Simulation summary

PBEsol on r2SCAN geometries predicts that Pt_Ta in a-Ta4N5 (mean of the per-site values) (remark: not checked against measurements; a learned potential made the glass; some hops don't start from their lowest state; some hops differ from the host atom's; sites were chosen for an easy hop of the host's atom) has a binding energy to a neighbouring Ta vacancy (positive if they attract) of -0.44 eV. ωB97M-V/SMD//B3LYP-D4 with 12 explicit outer waters gives the aqueous equilibrium [Mn(H2O)6]²⁺ + C3H4N2 ⇌ [Mn(C3H4N2)(H2O)5]²⁺ + H2O (ligand, in any protonation state: imidazole) (remark: this method missed its lab check; the method's mean absolute error on like measurements is 1.8 log units) a log10 of the binding constant at 25 °C of 2.0 and a standard Gibbs energy of reaction at 25 °C of -11.3 kJ/mol. HSE06 + Boltzmann transport with a constant mean free path predicts that Ba (space group Im-3m) (r2SCAN structure) (remark: not checked against measurements; the structure isn't fully relaxed) has a transverse orbital magnetoresistance Δρ/ρ (averaged over three axes, with field times mean free path at 100 T nm) of 0.46 %, a transverse orbital magnetoresistance Δρ/ρ (averaged over three axes, with field times mean free path at 1000 T nm) of 32 %, a longitudinal orbital magnetoresistance Δρ/ρ (averaged over three axes, with field times mean free path at 100 T nm) of 0.34 % and a longitudinal orbital magnetoresistance Δρ/ρ (averaged over three axes, with field times mean free path at 1000 T nm) of 20 %. a collision-limit estimate on CCSD(T)//PBE0-D3(BJ) predicts that the gas-phase reaction MoCl3(OH)2 → MoCl3(OH) + OH (remark: not checked against measurements) has a log10 of an upper bound on the high-pressure rate constant in s⁻¹ (200 °C) of -12.1, a log10 of an upper bound on the high-pressure rate constant in s⁻¹ (300 °C) of -6.8 and a log10 of an upper bound on the high-pressure rate constant in s⁻¹ (400 °C) of -3.1. transition-state theory on PBE0-D3(BJ) predicts that the gas-phase reaction ZrBr4 + NH3 → ZrBr3(NH2) + HBr (remark: not checked against measurements; the saddle lies below the separated products; the barrier from the reactants' complex may be much higher) has a log10 of the rate per molecule in s⁻¹ under 100 Pa of the co-reactant (200 °C) of -4.5, a log10 of the rate per molecule in s⁻¹ under 100 Pa of the co-reactant (300 °C) of -3.1 and a log10 of the rate per molecule in s⁻¹ under 100 Pa of the co-reactant (400 °C) of -2.1. B2GP-PLYP-D3(BJ)//ωB97X-D3(BJ) predicts that the gas-phase dissociative electron attachment e⁻ + CuCp(SMe2) → Cu(SMe2)⁻ (as loosely held pieces) + Cp (remark: not checked against measurements; a ground state's spin is unsure) has a thermochemical threshold energy at 0 K of 2.78 eV. ωB97M-V//PBE0-D3(BJ) predicts that the gas-phase reaction La(OH)3 → La(OH)2 + OH (remark: not checked against measurements) has a bond dissociation enthalpy at 298 K of 513.5 kJ/mol, a Gibbs energy of reaction at 298 K and 1 bar of 472 kJ/mol, a Gibbs energy of reaction at 500 K and 1 bar of 442 kJ/mol and a Gibbs energy of reaction at 700 K and 1 bar of 414 kJ/mol. RPBE//rev-vdW-DF2 gives the fragmentation of adsorbed SiH3SiHSiH3 into SiH3SiH and SiH3 adspecies on Si-terminated TaSi2(10-12) (remark: an adsorbate has partly split; the saddle has no imaginary mode on a rigid slab; the saddle is mainly another motion than the bond's breaking; further bonds break past the saddle) an activation barrier from the adsorbed reactant of 0.23 eV. transition-state theory on rev-vdW-DF2//r2SCAN+rVV10 predicts that the reaction O-H* + HfCp2Me2 → O-Hf(C5H5)2Me* + CH4 (HfCp2Me2 = bis(cyclopentadienyl)dimethylhafnium) at a full inhibitor layer of trimethoxy(propyl)silane (bound by Si(nPr)(OMe)3 + H* → SiC5H13O2* + CH4O; 2.5 per nm²) on a-HfO2 with an OH site density of 6.7 sites/nm² (10 Pa gas pressure, 1.19 nm² cell) (remark: not checked against measurements; from a constrained structure, not a true saddle; one patch of a glass that a learned potential made; with estimated vibrations) has a Arrhenius activation energy of the reaction from the adsorbed state (250 °C) of 3.89 eV, a log10 of the rate constant of the reaction from the adsorbed state in s⁻¹ (250 °C) of -26.2 and a log10 of the reaction probability per collision (250 °C) of -39.2. PBEsol predicts that polar orthorhombic (Pca21) Hf0.5Zr0.5O2 with Si on 6.25% of the cation sites (clamped to the polar phase's (001) plane at +1% biaxial strain, in its own lowest orientation, one quasi-random Hf15Zr15Si2O64 cell) (remark: not checked against measurements) has an energy relative to the monoclinic film of 52.3 meV per formula unit. RPBE//r2SCAN+rVV10 gives the reaction Al(C2H5)2* + F* + Zn(C2H5)2(g) → Al(C2H5)3* + ZnF(C2H5)(g) at a top Al atom (originally bonded to 3 O and 3 F) on fluorinated α-Al2O3(0001) with 15.3×10¹⁴ F/cm² (simulation cell with a 1.37 nm² cross-section parallel to the surface) (remark: not checked against measurements) a reaction energy of the ligand's uptake of 0.55 eV. r2SCAN+rVV10 predicts that the band of the bend of H bonded to two Si (mixed with the bend of SiH bonded to two Ge; the higher in wavenumber of 2 such; one mode per cell) at the reacting site after the step H* + H* → H2(g) (with both atoms from the first of two neighbouring top atoms that aren't dimerised (SiH-H and SiH-H); each site atom also has an outer H) on H-covered Ge(001)-2×1, with its top layer of Si (cell covering 2.6 square nanometres) (remark: not checked against measurements; this method's intensities are noisy on Si and Ge, and weak ones by twofold or more; the product may have lower forms) has an infrared intensity (per cell, field normal to the surface) of 1.6 km/mol. LAK + Boltzmann transport with a constant mean free path gives cubic CdCu2Zr (space group Fm-3m) (r²SCAN geometry) (remark: the same calculation in r2SCAN missed its lab check) an ordinary weak-field Hall coefficient at 295 K (negative if electron-like) of 3.88 ×10⁻¹⁰ m³/C. ωB97M-V//ωB97X-D3(BJ) predicts that gaseous WSF (name: fluorosulfidotungsten) has a change in the cation's energy on relaxing from the neutral's geometry of -0.77 eV. B3LYP-D4/C-PCM predicts that the third intermediate in the aqueous cleavage of the Si-O bond of Si(OH)F2-OSiH3 (a cluster model of SiO2) by two HF (3 further explicit waters, etchant at 1 mol/L, its parts already together, associative path; at this point: adduct) (remark: a structure keeps a stray imaginary mode) has a Si-O distance (bond to the leaving group) of 1.661 Å. r²SCAN predicts that an O vacancy in a stack of amorphous HfO2 between TaN(001) electrodes (3.7 Å from the electrode's outer plane at interface 2, in the amorphous HfO2, at a site bonded to 3 Hf, 8.0×10¹³ per cm²) (remark: one site in one model; only its sign was checked against measurements) has a shift of the electron barrier (positive if the effective work function rises) of -0.02 eV. r2SCAN+rVV10 gives SiH4 adsorbed on α-cristobalite SiO2(101) with 4.9 Si-H per nm² (coverage 0.61 per nm², intact) a shortest nonbonded distance from adsorbate Si to surface O of 3.36 Å and a largest change in Si-H bond length on adsorption of 0.002 Å. r2SCAN-D4//ωB97X-D3(BJ) gives the gas-phase dissociative ionization e⁻ + ZrCpMe3 → ZrMe3 + Cp⁺ + 2 e⁻ (remark: not checked against measurements) a thermochemical threshold energy at 0 K of 12.40 eV. r2SCAN+rVV10 on r2SCAN geometries predicts that one Cu atom incorporated in the a-SiC:H network with 42% H (q = +1 e, Fermi level in mid-gap, arithmetic mean over the global-minimum sites of the cells) (remark: not checked against measurements; the glass is a bond-switching model) has a solution energy (against bulk Cu) of 2.31 eV and a solution energy (against a free Cu atom) of -1.82 eV. PBE0-D3(BJ)//ωB97X-D3(BJ) predicts that the gas-phase dissociative ionization e⁻ + MoCpMe(CO) → MoCp(CO) + CH3⁺ + 2 e⁻ (remark: not checked against measurements; a ground state's spin is unsure) has a thermochemical threshold energy at 0 K of 12.38 eV. HSE06 ΔSCF on r2SCAN geometries gives an O atom (neighbours Ga at 1.98 Å (which has 4 O), In at 2.13 Å (5 O), In at 2.24 Å (6 O), In at 2.25 Å (6 O); 2.62 Å from the defect) at an O vacancy holding two H (charge 0; as two H on metals; the missing O was bonded to 2 In and 2 Ga; nearest metals Ga at 2.1 Å, In at 2.1 Å, Ga at 2.2 Å, In at 2.5 Å and Ga at 3.3 Å) in a-In-Ga-O (cation ratio In:Ga = 3:1) (remark: not checked against measurements; a learned potential made the glass) a core-level O 1s binding-energy shift (relative to its element's mean in the defect-free film) of 0.22 eV. r2SCAN+rVV10 gives the etch step *TiF2 + *F → TiF3(g) (the Ti is an adatom, and takes F from the terrace) on Ti(0001) with 3.4 F per nm² on its terrace (1.19 nm² cell) (remark: r2SCAN+rVV10's magnetism here may be an artefact; the open-shell product is less sure) a zero-point correction to the reaction energy (to the separated products) of -0.05 eV. r²SCAN predicts that a Ga atom (bonded to 5 O at 1.85 to 2.30 Å) in non-crystalline In–Ga–Zn oxide with [In]:[Ga]:[Zn] = 4:1:1 (melt-quench model no. 1, without defects) (remark: such values missed their lab check; a learned potential made the glass; the sign means little, as η is near 1) has a quadrupole coupling C_Q of ⁷¹Ga of -17.8 MHz and a field-gradient asymmetry η of 0.95. r2SCAN+rVV10 predicts that a single Mn adatom on freestanding graphene with a divacancy passivated by 4 H atoms, one per edge atom (at the transition state for crossing the sheet) has a distance from the sheet's mid-plane of 1.04 Å, a Bader charge of Mn of 1.07 e, a Hirshfeld moment of Mn of 3.69 μB, a net spin moment of 3 μB, a shortest Mn-H distance of 1.83 Å and a shortest Mn-C distance of 1.97 Å.